NbW₃S₂Se₆ [#44], gallium-for-tungsten substitution (next to 6 Se), 1 out of 6 | SG4 | density of states N(E) averaged over approximately E_F ± 0.4 eV 0.488 states/eV per atom
CaZn₂GaSi [#119], gold-for-gallium substitution, 1 out of 5 | PBEsol | density of states N(E) averaged over approximately E_F ± 0.4 eV 0.273 states/eV per atom
Nb5S2 [P-1], neutral Nb vacancy (4-fold site), 28-atom cell | r2SCAN+D3(BJ) | density of states N(E) averaged over approximately E_F ± 0.4 eV 0.666 states/eV per atom
ZrSnSe3Te [Cc] | rev-vdW-DF2 | average volume per atom 28 Å³/atom
Mo3Ag [Cmmm], (010) surface, 6.5 Å film | PBEsol | vacuum work function 4.7 eV
Sr₃Sn₂O₇ [#63], copper-for-tin substitution, 1 out of 4 | r²SCAN | lattice parameter along the a axis 20.33 Å | unit-cell edge length b 5.736 Å | c lattice constant 5.663 Å | average distance from the dopant site to its 6 nearest neighbors 1.964 Å | per-atom volume change ΔV/V_0 -3.076 %
WRuIr₂O₈ [#35], neutral iridium vacancy defect (site 2 of 2), 24-atom host supercell, chemical potentials taken from the elemental phases | r²SCAN | ΔE_f 1.2 eV
Mg₂AuSn [#123] | LDA | average v_F 10.79 10⁵ m/s
Pd₅Au₃ [#65] | LDA | theoretical electronic band gap 0.0 eV
Sc₉ZrAl₂ [#123], silicon-for-aluminum substitution, 1 out of 4 | r²SCAN | density of states N(E) averaged over approximately E_F ± 0.4 eV 1.272 states/eV per atom
H₂MnOCl₂ [#62] | PBEsol+DMFT | max. long-lived d moment (PM state) 4.877 μ_B | instantaneous d-shell moment (maximum over sites) 4.889 μ_B
LaCuO₃ [#74], zinc-for-copper substitution, 1 out of 8 | r²SCAN | density of states N(E) averaged over approximately E_F ± 0.4 eV 0.236 states/eV per atom
(110) MgRuCoSi surface [#216], 6.2 Å thin film | r²SCAN | vacuum work function 4.2 eV
IrRh₄, (110) film, ~8 Å thick ({210} of the parent cubic lattice), outermost Rh replaced by Co | PBEsol | vacuum work function 4.6 eV
RbSr₂BiO₅ [#71] | HSE06 | theoretical largest E_g near the Fermi energy 2.796 eV | theoretical occupied-unoccupied gap 2.796 eV
ZrCo5 [F-43m], Ni substituting for Co (16-fold site), 1 in 20 | r²SCAN | substitution energy E_sub -0.1 eV